{"formula": "interstitial H near the interface of HfO2 on In-terminated InP(001)", "case": "4.3 Å into the amorphous HfO2 from interface 1, the upper cation-terminated (001) face of InP against HfO2, bonded to 1 O at charge +1, bonded to 3 Hf at charge -1", "xc": "TASK", "remark": "one site in one model; shallow levels aren't counted; includes a wider rearrangement of the stack", "stable charge state q for EF anywhere in the InP band gap [e]": 1}